Simulation summary

[DFT-PBEsol] TiNI (titanium nitride iodide), sheet, +1% uniaxial strain along the shortest lattice vector: in-plane transverse strain = -0.235 %
[SevenNet-0 (machine-learned potential)] Fe2PtPd (space group I4/mmm): bulk modulus K = 127 GPa
[MACE-MPA-0 (machine-learned potential)] V2NbHfTa2C4 (space group Pm): formation energy per atom = -0.53 eV per atom
[DFT-r2SCAN] GaAsP2, sheet (remark: doubtful): valence band maximum below the vacuum level = 5.82 eV